| compound | symmetry | method | result |
|---|---|---|---|
| ThFe2Ge2 | I4/mmm | r²SCAN | total DOS at the Fermi energy calculated with SOC 0.36 per eV per atom |
| In2Au5Pd5 | C2/m, #12 | r²SCAN | volume 16.7 Å^3/atom |
| LaY2Te3 | Immm | r2SCAN+rVV10 | spectral width of the indefinite-permittivity range 0.00 eV; interband ε_2 averaged over 800–2500 nm 11 |
| Pt4Ge2Bi3 | C2/m, #12 | r²SCAN | absorptive part of the interband relative permittivity at 0.5 eV 86; absorptive part of the interband relative permittivity at 0.75 eV 57; absorptive part of the interband relative permittivity at 1 eV 38; absorptive part of the interband relative permittivity at 1.25 eV 37; absorptive part of the interband relative permittivity at 1.5 eV 34; absorptive part of the interband relative permittivity at 2 eV 26 |